Computed values

| crystal | space group | system | method | remark | result |
|---|---|---|---|---|---|
| gas-phase reaction GeCl4(thf) → GeCl4 + THF | - | thf: tetrahydrofuran | r²SCAN-D4//PBE0-D3(BJ) | not checked against measurements; a ligand is only loosely held | bond dissociation enthalpy at 298 K 14.3 kJ/mol |
| CH3CHCHC adsorbed on Sc/Si-terminated ScSi(010) (axes c < a < b) | - | - | rev-vdW-DF2 | this method missed its lab check; the program warned about an electronic state | formation energy (against CH4(g) and H2(g)) 3.77 eV |
| CH3NHC adsorbed on Ni-terminated δ-Ni2Si(100) (axes b < a < c) | - | - | RPBE//rev-vdW-DF2 | the same calculation in rev-vdW-DF2 missed its lab check | formation energy (against CH4(g), NH3(g) and H2(g)) 3.49 eV |
| silver | Fm-3m | migration of a substitutional Fe impurity atom into a neighboring V_Ag, migration path of 2.9 Å, initial-to-final site vector (0, 0.5, 0.5) in crystal coordinates | r²SCAN | not checked against measurements | energy barrier 0.61 eV |
| silicon (001) (clean, 2x1 reconstruction) | - | band of the Ge-H stretch of GeH bonded to Ge and two Si (one mode per cell) at the reacting site after the step SiH2Cl2(g) → SiHCl2* + H* (at the two atoms of one dimer (bare Ge and bare Ge)), in-plane cell area of 2.4 nm² | GGA-PBEsol | not checked against measurements; the product may have lower forms | infrared intensity (per cell, field normal to the surface) 12 km/mol |
| Al(CH3)Cl2/Mo(111) | - | - | rev-vdW-DF2 | - | zero-point energy change on adsorption -0.01 eV; net Bader charge on the adsorbate -0.50 e; work function change on adsorption (one adsorbate per 1.2 nm²) 0.07 eV; highest harmonic wavenumber of the adsorbate 2983 cm-1 |
| 4H-silicon carbide | P6_3mc | iron incorporated on the carbon sublattice (FeC), 4H phase, quasicubic C site, +2 charge state, spin moment 2 μ_B, Fe displaced from the lattice site, without scattering by free carriers, direction-averaged | PBEsol (partly with r²SCAN force constants) + T-matrix and Boltzmann transport | the same calculation in r2SCAN missed its lab check on dopants that give free carriers; the defect's scattering is probably a little low; leaves out scattering by the defect's spin or reorientation; may not be converged in the phonon mesh; from a small supercell, whose images affect the defect strongly; rough, as it relaxed to another structure than r2SCAN's; that move may be an artifact of one k-point; sensitive to a small gap between the defect's levels | lattice thermal conductivity at 300 K (1e17 defects/cm³) 421 W/(m K); lattice thermal conductivity at 300 K (1e18 defects/cm³) 390 W/(m K); lattice thermal conductivity at 300 K (1e19 defects/cm³) 268 W/(m K); lattice thermal conductivity at 300 K (1e20 defects/cm³) 116 W/(m K) |
| Si–O bond scission in aqueous SiF3-OSi(OH)3, a molecular model of SiO2, by H2O with the aid of H2SO4 | - | 1 M pre-complexed etchant, +3 explicit H2O, associative route, alternative to the lowest route found | ωB97M-V/C-PCM//B3LYP-D4 | this method missed its lab check; rough, as a constrained structure stands in for a saddle; the vibrations don't confirm a saddle | Gibbs energy barrier at 25 °C (largest rise from the reactants or any minimum reached first) 61.2 kJ/mol |